Simulation summary

According to r²SCAN, Σ3 (112)[11̄0] symmetric tilt grain-boundary diffusion of the substitutional S–vacancy pair, vacancy on Ir sites, in CsCl-type IrAl (remark: not checked against measurements) has an energy of the defect at the boundary minus that of the same defect in bulk IrAl of -1.17 eV.